DFT results

bare TiN(100) slab, reaction Mo(cht)(CO)3 → C10H7MoO3* + H* (by C-H scission, on the surface's metal atoms; Mo(cht)(CO)3 = tricarbonyl(cycloheptatriene)molybdenum) at a full inhibitor layer of acetylacetone (enol) (bound by Hacac → C5H7O2* + ½ H2; 3.4 per nm²), less one molecule per cell,, 1.78 nm² surface unit cell / r²SCAN+rVV10 (remark: not checked against measurements; a product has no bond to the surface, and might desorb) / ΔE, separated reactants → adsorbed products: 0.40 eV
amorphous SiO2 surface bearing 4.1 OH groups per nm², reaction CoCp(CO)2 → Co(C5H5)(CO)* + CO (CoCp(CO)2 = dicarbonyl(cyclopentadienyl)cobalt) at a full inhibitor layer of acetic acid (bound by AcOH + OH* → C2H3O2* + H2O; 3.4 per nm²), 1.45 nm² surface unit cell / rev-vdW-DF2//r²SCAN+rVV10 (remark: not checked against measurements; one patch of a glass that a learned potential made; the slab has a lower form) / ΔE, separated reactants → adsorbed products: 1.87 eV / E(separated products) − E(separated reactants): 2.02 eV